DFT results

At the r²SCAN level, Cu4HfTe4 (P-43m) shows an electronic permittivity by r2SCAN of 9.54. At the HSE level, KCaBiCl6 (P21) shows a formation energy of -1.78 eV/atom. At the r²SCAN's bands fitted to HSE06's (with spin-orbit coupling) level, cinnabar-type mercury selenide shows a band gap of the bands used, in HSE06 with spin-orbit coupling, negative for an overlap of 1.23 eV. At the r²SCAN level, the (001) surface of HgTi(AsO4)2 (C2/m) shows a surface energy of 0.50 J/m2. At the r²SCAN+rVV10 level, Sc3HfO (P4/mmm) shows a density of 5.92 g/cm³, an energy above competing phases of 133 meV/atom, a cohesive energy of 5.62 eV/atom and a states at Fermi level of 0.84 per eV per atom. According to HSE, KLa5Te8 (I-4) has a computed band gap of 1.84 eV. According to HSE, Cu3PS4 (Pmn21) has a computed least direct gap of 2.38 eV. According to phonons alone in r²SCAN, at 300 K, Zr2CN (R-3m) has a mean free path of electrons at 300 K in r2SCAN of 8.7 nm. According to r²SCAN+rVV10, NiAs-type magnesium selenide has a lattice thermal conductivity in its best direction at 300 K by the Boltzmann equation in r2SCAN of 6.78 W/(m K). According to r²SCAN, the (100) surface of Li2Ti3O7 (P21/m) has a surface energy of 0.76 J/m2. According to HSE, Cu2HgSiSe3S (Cm) has a computed band gap of 1.11 eV. At the HSE level, Sc2GeTe4 (C2/m) shows a lattice thermal conductivity along a at 300 K by the Boltzmann equation in HSE06 of 0.78 W/(m K), a lattice thermal conductivity along b at 300 K by the Boltzmann equation in HSE06 of 1.04 W/(m K), a lattice thermal conductivity along c at 300 K by the Boltzmann equation in HSE06 of 0.84 W/(m K), a free path beyond which half of the heat is carried at 300 K by the Boltzmann equation in HSE06 of 7.9 nm, a mean lattice thermal conductivity with one isotope of each element at 300 K by the Boltzmann equation in HSE06 of 0.89 W/(m K) and a share of the heat-carrying phonons' scattering that is by four-phonon collisions at 300 K by the Boltzmann equation in HSE06 of 16.3 %.